First-principles data

transition-state theory with Eckart tunneling on ωB97M-V//ωB97X-D3(BJ) run on gas-phase reaction Hf(CH3O)(MeCp)2(CH3) + cyclo[OSiH2OSiH2OSiH2] → Hf(OSiH2OSiH2OSiH2(cyclo[C(CH3)CHCHCHCH]))(CH3O)(MeCp)(CH3), second reactant: a molecular model of a siloxane ring of three Si; surface modeled: silica (remark: not checked against measurements; a far lower saddle may exist) finished: high-pressure-limit log₁₀(reaction efficiency per collision) at 100 °C = -29.4, high-pressure-limit log₁₀(reaction efficiency per collision) at 200 °C = -24.6, high-pressure-limit log₁₀(reaction efficiency per collision) at 300 °C = -21.5, high-pressure-limit log₁₀(reaction efficiency per collision) at 400 °C = -19.2
transition-state theory with Eckart tunneling on ωB97M-V//ωB97X-D3(BJ) run on homogeneous gas-phase protolytic reaction between Nb(NH₂)₂Cl₃ and NH₃ producing Nb(NH₂)₃Cl₂ and HCl (remark: this method missed its lab check on rates) finished: high-pressure-limit log₁₀(reaction efficiency per collision) at 100 °C = -9.2, high-pressure-limit log₁₀(reaction efficiency per collision) at 200 °C = -8.3, high-pressure-limit log₁₀(reaction efficiency per collision) at 300 °C = -7.6, high-pressure-limit log₁₀(reaction efficiency per collision) at 400 °C = -7.2
transition-state theory with Eckart tunneling on ωB97M-V//ωB97X-D3(BJ) run on exchange reaction ZnCl₂(g) + SiH(CH₃)₃(g) → ZnHCl(g) + SiCl(CH₃)₃(g) (remark: not checked against measurements) finished: high-pressure-limit log₁₀(reaction efficiency per collision) at 100 °C = -14.9, high-pressure-limit log₁₀(reaction efficiency per collision) at 200 °C = -12.7, high-pressure-limit log₁₀(reaction efficiency per collision) at 300 °C = -11.2, high-pressure-limit log₁₀(reaction efficiency per collision) at 400 °C = -10.1
transition-state theory with Eckart tunneling on ωB97M-V//ωB97X-D3(BJ) run on gas-phase oxidative addition Ru(Me-amd)2(CO) + N2H4 → Ru(Me-amd)2(NH2)2(CO), Me-amd: N,N'-dimethylacetamidinate (remark: this method missed its lab check on rates; spin-contaminated; may be far slower at low pressure) finished: high-pressure-limit log₁₀(reaction efficiency per collision) at 100 °C = -27.7, high-pressure-limit log₁₀(reaction efficiency per collision) at 200 °C = -23.2, high-pressure-limit log₁₀(reaction efficiency per collision) at 300 °C = -20.0, high-pressure-limit log₁₀(reaction efficiency per collision) at 400 °C = -17.7
transition-state theory with Eckart tunneling on ωB97M-V//ωB97X-D3(BJ) run on gas-phase ligand exchange MoO2(acac)2 + AlCl3 → MoO2(acac)Cl + Al(acac)Cl2, acac: acetylacetonate (remark: not checked against measurements; in ωB97M-V at 300 °C it's limited by collisions, so only an upper bound; part of the path wasn't followed, so the barrier may be higher; overstated, as the saddle lies below the reactants) finished: high-pressure-limit log₁₀(reaction efficiency per collision) at 100 °C = 0.0, high-pressure-limit log₁₀(reaction efficiency per collision) at 200 °C = 0.0, high-pressure-limit log₁₀(reaction efficiency per collision) at 300 °C = 0.0, high-pressure-limit log₁₀(reaction efficiency per collision) at 400 °C = -0.1
transition-state theory with Eckart tunneling on ωB97M-V//ωB97X-D3(BJ) run on vapor-phase oxidative addition (OA) step Pt(PF₃)₃ + CH₃CH₂I → Pt(C₂H₅)I(PF₃)₃ (remark: this method missed its lab check on rates; may be far slower at low pressure; backside and radical paths weren't searched) finished: high-pressure-limit log₁₀(reaction efficiency per collision) at 100 °C = -20.9, high-pressure-limit log₁₀(reaction efficiency per collision) at 200 °C = -17.7, high-pressure-limit log₁₀(reaction efficiency per collision) at 300 °C = -15.6, high-pressure-limit log₁₀(reaction efficiency per collision) at 400 °C = -14.1
transition-state theory with Eckart tunneling on ωB97M-V//ωB97X-D3(BJ) run on the gas-phase insertion SiF4 + SiHCl → SiHClFSiF3 (remark: this method missed its lab check on rates; may be far slower at low pressure) finished: high-pressure-limit log₁₀(reaction efficiency per collision) at 100 °C = -9.6, high-pressure-limit log₁₀(reaction efficiency per collision) at 200 °C = -8.5, high-pressure-limit log₁₀(reaction efficiency per collision) at 300 °C = -7.7, high-pressure-limit log₁₀(reaction efficiency per collision) at 400 °C = -7.2
transition-state theory with Eckart tunneling on ωB97M-V//ωB97X-D3(BJ) (ωB97X-V for some structures) run on the gas-phase protolysis Ru(acac)2(CO)2 + HCl → Ru(acac)Cl(CO)2 + Hacac, Hacac: acetylacetone (enol), acac: acetylacetonate (remark: this method missed its lab check on rates) finished: high-pressure-limit log₁₀(reaction efficiency per collision) at 100 °C = -14.0, high-pressure-limit log₁₀(reaction efficiency per collision) at 200 °C = -11.9, high-pressure-limit log₁₀(reaction efficiency per collision) at 300 °C = -10.5, high-pressure-limit log₁₀(reaction efficiency per collision) at 400 °C = -9.6
transition-state theory with Eckart tunneling on ωB97M-V//ωB97X-D3(BJ) run on exchange reaction WH(CH₃)₅(g) + AlH₃(g) → WH₂(CH₃)₄(g) + AlH₂(CH₃)(g) (remark: not checked against measurements; in ωB97M-V at 300 °C it's limited by collisions, so only an upper bound; overstated, as the saddle lies below the reactants; the pair may be trapped as a complex) finished: high-pressure-limit log₁₀(reaction efficiency per collision) at 100 °C = 0.0, high-pressure-limit log₁₀(reaction efficiency per collision) at 200 °C = 0.0, high-pressure-limit log₁₀(reaction efficiency per collision) at 300 °C = 0.0, high-pressure-limit log₁₀(reaction efficiency per collision) at 400 °C = 0.0
transition-state theory with Eckart tunneling on ωB97M-V//ωB97X-D3(BJ) run on gas-phase ligand exchange Rh(Me-amd)(CO)2 + AlCl3 → RhCl(CO)2 + Al(Me-amd)Cl2, Me-amd: N,N'-dimethylacetamidinate (remark: not checked against measurements; in ωB97M-V at 300 °C it's limited by collisions, so only an upper bound; overstated, as the saddle lies below the reactants; the pair may be trapped as a complex) finished: high-pressure-limit log₁₀(reaction efficiency per collision) at 100 °C = 0.0, high-pressure-limit log₁₀(reaction efficiency per collision) at 200 °C = 0.0, high-pressure-limit log₁₀(reaction efficiency per collision) at 300 °C = 0.0, high-pressure-limit log₁₀(reaction efficiency per collision) at 400 °C = 0.0
transition-state theory with Eckart tunneling on ωB97M-V//ωB97X-D3(BJ) run on the gas-phase ligand exchange SiH2ClCH3 + AlH3 → SiH3Cl + AlH2(CH3) (remark: not checked against measurements) finished: high-pressure-limit log₁₀(reaction efficiency per collision) at 100 °C = -16.5, high-pressure-limit log₁₀(reaction efficiency per collision) at 200 °C = -14.0, high-pressure-limit log₁₀(reaction efficiency per collision) at 300 °C = -12.4, high-pressure-limit log₁₀(reaction efficiency per collision) at 400 °C = -11.2
transition-state theory with Eckart tunneling on ωB97M-V//ωB97X-D3(BJ) run on homogeneous gas-phase protolytic reaction between Ti(OH)Br₃ and H₂O producing Ti(OH)₂Br₂ and HBr (remark: this method missed its lab check on rates) finished: high-pressure-limit log₁₀(reaction efficiency per collision) at 100 °C = -9.5, high-pressure-limit log₁₀(reaction efficiency per collision) at 200 °C = -8.5, high-pressure-limit log₁₀(reaction efficiency per collision) at 300 °C = -7.8, high-pressure-limit log₁₀(reaction efficiency per collision) at 400 °C = -7.2
transition-state theory with Eckart tunneling on ωB97M-V//ωB97X-D3(BJ) run on the gas-phase protolysis In(CH3)3 + CH3CH(CH3)OH → In(CH3CH(CH3)O)(CH3)2 + CH4 (remark: this method missed its lab check on rates) finished: high-pressure-limit log₁₀(reaction efficiency per collision) at 100 °C = -10.2, high-pressure-limit log₁₀(reaction efficiency per collision) at 200 °C = -9.5, high-pressure-limit log₁₀(reaction efficiency per collision) at 300 °C = -8.9, high-pressure-limit log₁₀(reaction efficiency per collision) at 400 °C = -8.5
transition-state theory with Eckart tunneling on ωB97M-V//ωB97X-D3(BJ) run on vapor-phase protolysis WOCl₄ + CH₃CH(CH₃)OH -> WO(CH₃CH(CH₃)O)Cl₃ + HCl (remark: this method missed its lab check on rates; overstated, as the saddle lies below the reactants) finished: high-pressure-limit log₁₀(reaction efficiency per collision) at 100 °C = -4.2, high-pressure-limit log₁₀(reaction efficiency per collision) at 200 °C = -4.6, high-pressure-limit log₁₀(reaction efficiency per collision) at 300 °C = -4.8, high-pressure-limit log₁₀(reaction efficiency per collision) at 400 °C = -4.9
transition-state theory with Eckart tunneling on ωB97M-V//ωB97X-D3(BJ) run on homogeneous gas-phase protolytic reaction between Ga(C₂H₅)₂Cl and HCl producing Ga(C₂H₅)Cl₂ and C₂H₆ (remark: this method missed its lab check on rates) finished: high-pressure-limit log₁₀(reaction efficiency per collision) at 100 °C = -9.0, high-pressure-limit log₁₀(reaction efficiency per collision) at 200 °C = -8.0, high-pressure-limit log₁₀(reaction efficiency per collision) at 300 °C = -7.3, high-pressure-limit log₁₀(reaction efficiency per collision) at 400 °C = -6.8
transition-state theory with Eckart tunneling on ωB97M-V//ωB97X-D3(BJ) run on homogeneous gas-phase protolytic reaction between Ta(CH₃)₂Cl₂F and HF producing Ta(CH₃)Cl₂F₂ and CH₄ (remark: this method missed its lab check on rates) finished: high-pressure-limit log₁₀(reaction efficiency per collision) at 100 °C = -6.3, high-pressure-limit log₁₀(reaction efficiency per collision) at 200 °C = -5.9, high-pressure-limit log₁₀(reaction efficiency per collision) at 300 °C = -5.6, high-pressure-limit log₁₀(reaction efficiency per collision) at 400 °C = -5.4
transition-state theory with Eckart tunneling on ωB97M-V//ωB97X-D3(BJ) run on gas-phase ligand exchange Hf(N(CH3)2)3Cp + BH3 → HfH(N(CH3)2)2Cp + BH2N(CH3)2 (remark: not checked against measurements; in ωB97M-V at 300 °C it's limited by collisions, so only an upper bound; overstated, as the saddle lies below the reactants) finished: high-pressure-limit log₁₀(reaction efficiency per collision) at 100 °C = 0.0, high-pressure-limit log₁₀(reaction efficiency per collision) at 200 °C = 0.0, high-pressure-limit log₁₀(reaction efficiency per collision) at 300 °C = 0.0, high-pressure-limit log₁₀(reaction efficiency per collision) at 400 °C = 0.0
transition-state theory with Eckart tunneling on ωB97M-V//ωB97X-D3(BJ) run on the gas-phase reaction MoOCl4 + SiH3OSiOSiH3 → MoO(SiCl(OSiH3)2)Cl3, second reactant: a molecular model of a twofold Si, which is a silylene; surface modeled: silica (remark: not checked against measurements; overstated, as the saddle lies below the reactants) finished: high-pressure-limit log₁₀(reaction efficiency per collision) at 100 °C = 0.0, high-pressure-limit log₁₀(reaction efficiency per collision) at 200 °C = -0.3, high-pressure-limit log₁₀(reaction efficiency per collision) at 300 °C = -1.0, high-pressure-limit log₁₀(reaction efficiency per collision) at 400 °C = -1.7
transition-state theory with Eckart tunneling on ωB97M-V//ωB97X-D3(BJ) run on gas-phase reaction CoCp2 + Si(OCH3)(OSiH3)3 → Co(CH3O)Cp + Si(OSiH3)3(cyclo[CHCHCHCHCH]), second reactant: a molecular model of a methoxy group; surface modeled: silica (remark: not checked against measurements; another of the model's groups binds in the highest saddle, which may lie too low; needs a change of spin, so may be far slower; another path, which needs no crossing of spins, may set the rate) finished: log10 of the reaction probability per collision at 100 °C, quartet path, high-pressure limit = -24.0, log10 of the reaction probability per collision at 200 °C, quartet path, high-pressure limit = -20.4, log10 of the reaction probability per collision at 300 °C, quartet path, high-pressure limit = -18.0, log10 of the reaction probability per collision at 400 °C, quartet path, high-pressure limit = -16.3
transition-state theory with Eckart tunneling on ωB97M-V//ωB97X-D3(BJ) run on protolysis reaction AlH(CH₃)₂(g) + CH₃C(O)OH(g) → Al(CH₃C(O)O)(CH₃)₂(g) + H₂(g) (remark: this method missed its lab check on rates; in ωB97M-V at 300 °C it's limited by collisions, so only an upper bound; overstated, as the saddle lies below the reactants) finished: high-pressure-limit log₁₀(reaction efficiency per collision) at 100 °C = 0.0, high-pressure-limit log₁₀(reaction efficiency per collision) at 200 °C = 0.0, high-pressure-limit log₁₀(reaction efficiency per collision) at 300 °C = 0.0, high-pressure-limit log₁₀(reaction efficiency per collision) at 400 °C = 0.0
transition-state theory with Eckart tunneling on ωB97M-V//ωB97X-D3(BJ) run on gas-phase conversion of InCl₃ to In(SiCl₃)Cl₂ via silylation by Si₂Cl₆ with release of SiCl₄ (remark: not checked against measurements) finished: high-pressure-limit log₁₀(reaction efficiency per collision) at 100 °C = -24.8, high-pressure-limit log₁₀(reaction efficiency per collision) at 200 °C = -20.9, high-pressure-limit log₁₀(reaction efficiency per collision) at 300 °C = -18.3, high-pressure-limit log₁₀(reaction efficiency per collision) at 400 °C = -16.4
transition-state theory with Eckart tunneling on ωB97M-V//ωB97X-D3(BJ) run on the gas-phase protolysis Ti(CH3O)2Br2 + CH3OH → Ti(CH3O)3Br + HBr (remark: this method missed its lab check on rates) finished: high-pressure-limit log₁₀(reaction efficiency per collision) at 100 °C = -6.2, high-pressure-limit log₁₀(reaction efficiency per collision) at 200 °C = -6.1, high-pressure-limit log₁₀(reaction efficiency per collision) at 300 °C = -6.0, high-pressure-limit log₁₀(reaction efficiency per collision) at 400 °C = -6.0
transition-state theory with Eckart tunneling on ωB97M-V//ωB97X-D3(BJ) run on gas-phase protonolysis of (MeCp)Rh(chd) by CH₃SH, giving Rh(CH₃S)(chd) and MeCpH, MeCpH: 1-methylcyclopentadiene, chd: 1,3-cyclohexadiene (remark: this method missed its lab check on rates; part of the path wasn't followed, so the barrier may be higher) finished: high-pressure-limit log₁₀(reaction efficiency per collision) at 100 °C = -18.9, high-pressure-limit log₁₀(reaction efficiency per collision) at 200 °C = -16.1, high-pressure-limit log₁₀(reaction efficiency per collision) at 300 °C = -14.2, high-pressure-limit log₁₀(reaction efficiency per collision) at 400 °C = -12.9
transition-state theory with Eckart tunneling on ωB97M-V//ωB97X-D3(BJ) run on homogeneous gas-phase protolytic reaction between NiCl₂ and HBr producing NiBrCl and HCl (remark: this method missed its lab check on rates; overstated, as the saddle lies below the reactants) finished: high-pressure-limit log₁₀(reaction efficiency per collision) at 100 °C = -0.2, high-pressure-limit log₁₀(reaction efficiency per collision) at 200 °C = -0.4, high-pressure-limit log₁₀(reaction efficiency per collision) at 300 °C = -0.7, high-pressure-limit log₁₀(reaction efficiency per collision) at 400 °C = -0.9
transition-state theory with Eckart tunneling on ωB97M-V//ωB97X-D3(BJ) run on gas-phase N₂H₄ addition to Mo((CH₃)₃CN)2(N(CH₃)₂)2 forming Mo((CH₃)₃CNH)((CH₃)₃CN)(N(CH₃)₂)2(NH₂NH) (remark: not checked against measurements; may be far slower at low pressure) finished: high-pressure-limit log₁₀(reaction efficiency per collision) at 100 °C = -20.3, high-pressure-limit log₁₀(reaction efficiency per collision) at 200 °C = -17.6, high-pressure-limit log₁₀(reaction efficiency per collision) at 300 °C = -15.7, high-pressure-limit log₁₀(reaction efficiency per collision) at 400 °C = -14.3
transition-state theory with Eckart tunneling on ωB97M-V//ωB97X-D3(BJ) run on gas-phase abstraction reaction of H atoms with RhH(PF₃)₄ to give Rh(PF₃)₄ and H₂ (remark: not checked against measurements) finished: high-pressure-limit log₁₀(reaction efficiency per collision) at 100 °C = -2.5, high-pressure-limit log₁₀(reaction efficiency per collision) at 200 °C = -2.4, high-pressure-limit log₁₀(reaction efficiency per collision) at 300 °C = -2.3, high-pressure-limit log₁₀(reaction efficiency per collision) at 400 °C = -2.2
transition-state theory with Eckart tunneling on ωB97M-V//ωB97X-D3(BJ) run on gas-phase protolysis TiCp(OH)2Cl + H2O → TiCp(OH)3 + HCl (remark: this method missed its lab check on rates) finished: high-pressure-limit log₁₀(reaction efficiency per collision) at 100 °C = -9.2, high-pressure-limit log₁₀(reaction efficiency per collision) at 200 °C = -8.4, high-pressure-limit log₁₀(reaction efficiency per collision) at 300 °C = -7.9, high-pressure-limit log₁₀(reaction efficiency per collision) at 400 °C = -7.6
transition-state theory with Eckart tunneling on ωB97M-V//ωB97X-D3(BJ) run on homogeneous gas-phase protolytic reaction between TiBr₃F and HF producing TiBr₂F₂ and HBr (remark: this method missed its lab check on rates) finished: high-pressure-limit log₁₀(reaction efficiency per collision) at 100 °C = -8.3, high-pressure-limit log₁₀(reaction efficiency per collision) at 200 °C = -7.4, high-pressure-limit log₁₀(reaction efficiency per collision) at 300 °C = -6.8, high-pressure-limit log₁₀(reaction efficiency per collision) at 400 °C = -6.3
transition-state theory with Eckart tunneling on ωB97M-V//ωB97X-D3(BJ) run on exchange reaction ZrCl₄(g) + GeH₄(g) → ZrHCl₃(g) + GeH₃Cl(g) (remark: not checked against measurements) finished: high-pressure-limit log₁₀(reaction efficiency per collision) at 100 °C = -23.6, high-pressure-limit log₁₀(reaction efficiency per collision) at 200 °C = -19.4, high-pressure-limit log₁₀(reaction efficiency per collision) at 300 °C = -16.6, high-pressure-limit log₁₀(reaction efficiency per collision) at 400 °C = -14.6
transition-state theory with Eckart tunneling on ωB97M-V//ωB97X-D3(BJ) run on exchange reaction TaCl₅(g) + Ga(CH₃)₃(g) → Ta(CH₃)Cl₄(g) + Ga(CH₃)₂Cl(g) (remark: not checked against measurements; overstated, as the saddle lies below the reactants) finished: high-pressure-limit log₁₀(reaction efficiency per collision) at 100 °C = -2.6, high-pressure-limit log₁₀(reaction efficiency per collision) at 200 °C = -3.1, high-pressure-limit log₁₀(reaction efficiency per collision) at 300 °C = -3.5, high-pressure-limit log₁₀(reaction efficiency per collision) at 400 °C = -3.7
transition-state theory with Eckart tunneling on ωB97M-V//ωB97X-D3(BJ) run on gas-phase addition Mo((CH3)3CN)2Cl2 + CH3OH → Mo((CH3)3CNH)((CH3)3CN)(CH3O)Cl2 (remark: not checked against measurements; may be far slower at low pressure) finished: high-pressure-limit log₁₀(reaction efficiency per collision) at 100 °C = -11.1, high-pressure-limit log₁₀(reaction efficiency per collision) at 200 °C = -10.2, high-pressure-limit log₁₀(reaction efficiency per collision) at 300 °C = -9.4, high-pressure-limit log₁₀(reaction efficiency per collision) at 400 °C = -8.9
transition-state theory with Eckart tunneling on ωB97M-V//ωB97X-D3(BJ) run on exchange reaction ReF₆(g) + AlH₃(g) → ReHF₅(g) + AlH₂F(g) (remark: not checked against measurements; overstated, as the saddle lies below the reactants; strong spin-orbit coupling is left out) finished: high-pressure-limit log₁₀(reaction efficiency per collision) at 100 °C = -4.1, high-pressure-limit log₁₀(reaction efficiency per collision) at 200 °C = -4.1, high-pressure-limit log₁₀(reaction efficiency per collision) at 300 °C = -4.1, high-pressure-limit log₁₀(reaction efficiency per collision) at 400 °C = -4.1